First-principles data

ThO<sub>2</sub> in Fm-3m (-0.75% uniaxial strain along [111]) was studied in PBEsol, where its lowest optical phonon frequency at Γ (imaginary shown as negative) equals 282.7 cm-1, its average κ<sub>L</sub> at 300 K equals 17.94 W m-1 K-1, its lattice contribution to the thermal conductivity normal to the c axis at 300 K equals 17.78 W m-1 K-1, its phonon thermal conductivity along the c-axis at 300 K equals 18.26 W m-1 K-1 and its average lattice thermal conductivity of the isotopically pure crystal at 300 K equals 17.96 W m-1 K-1. Experimentally, unstrained ThO2 (Fm-3m) has a thermal conductivity of 0.126 W/(cm K) (ceramic, 303 K, sintered, density 9.525 g/cm3, not porosity-corrected). Experimentally, unstrained ThO2 (cubic, Fm-3m) has a thermal conductivity of 10 W/(m K) (ceramic, 293 K).
Within rVV10, Y<sub>2</sub>RuNi<sub>3</sub> in R-3m is found to have a volume of 16.3 Å³/atom.
Within r2SCAN, AsTe<sub>2</sub> in C2/m is found to have a volume of 29.5 Å³/atom.
PbGe3Si in Imm2 was studied in HSE06, where its volume equals 25.4 Å³/atom.
Within RPA@r²SCAN, ZnSiN<sub>2</sub> in R3m is found to have an enthalpy of formation of -0.60 eV/atom.
Within PBEsol, HfRu<sub>2</sub>TiO<sub>8</sub> in Cmm2 is found to have a lowest optical phonon frequency at Γ (imaginary shown as negative) of 119.7 cm-1.
In<sub>2</sub>SeBr<sub>4</sub> in I4/mmm was studied in r2SCAN, where its directionally averaged hole effective mass (harmonic mean) equals 0.409 m0.
Within PET-OMat-S (machine-learned potential), Hf2NbBi in P4/mmm (on the lattice of Hf2NbSb) is found to have a lowest optical phonon frequency at Γ (imaginary shown as negative) of 96.98 cm-1.
Within r²SCAN+D3(BJ), epsilon-InSe (-1.2% biaxial strain in the (0001) plane) is found to have a lowest optical phonon frequency at Γ (imaginary shown as negative) of 17.15 cm-1, an average κ<sub>L</sub> at 300 K of 8.233 W m-1 K-1, a lattice contribution to the thermal conductivity normal to the c axis at 300 K of 11.67 W m-1 K-1 and an average lattice thermal conductivity of the isotopically pure crystal at 300 K of 8.413 W m-1 K-1. Experimentally, unstrained InSe (γ, R3m) has a thermal conductivity of 1.74 W/(m K) (along c) and a thermal conductivity of 10.42 W/(m K) (in the basal plane).
Within PET-MAD-S 1.6 (machine-learned potential), Fr<sub>2</sub>Rb<sub>6</sub>Te<sub>3</sub>Se in Fmm2 is found to have a bulk modulus K of 12 GPa.
Within PBEsol, Sr<sub>2</sub>Zn<sub>3</sub>Al in Cm is found to have an electronic DOS in a window of about ±0.2 eV centered on the Fermi energy of 0.565 states/eV per atom, a G<sub>VRH</sub> of 23.26 GPa, an isotropic Young's modulus in the Voigt–Reuss–Hill (VRH) scheme of 58.90 GPa, an intraband plasma frequency ω<sub>p</sub> (isotropic average) of 3.553 eV, a direction-averaged ρλ of 20.61 10⁻¹⁶ Ω m² and a Voigt-Reuss-Hill Poisson ratio ν<sub>VRH</sub> of 0.266.
Within r2SCAN, BeZn<sub>4</sub>S<sub>4</sub>Se in Imm2 is found to have a calculated E<sub>g</sub> (direct) of 2.740 eV.